First-principles data

goslarite (ZnSO4·7H2O)
functional: r2SCAN0
calculated energy band gap: 7.96 eV

wurtzite CdS
functional: r2SCAN0
calculated energy band gap: 3.14 eV
measured: band gap = 2.5 eV (wurtzite, bulk)

Ba3 O15 Sr2 Ti5 [#12], using the r²SCAN-relaxed structure
functional: DD-RSH-CAM with spin-orbit coupling
calculated energy band gap: 4.11 eV
measured: Ba0.6Sr0.4TiO3 (alloy, Pm-3m): optical gap = 3.1 eV (ceramic, UV-vis absorption)

cubic SrF2 [Fm-3m]
functional: r2SCAN-L
calculated energy band gap: 7.07 eV